When Fe$_2$AgNaS$_4$ (Pc, No. 7) is calculated with DFT-r2SCAN, the largest atomic moment is 3.40 μB, the magnetisation is 0.00 T and the lead of parallel spins over the best other order is -515 meV per magnetic atom.
When Fe$_2$Mg$_3$H$_{14}$ (P-4, No. 81) is calculated with DFT-r2SCAN, the volume is 7.0 Å³ per atom.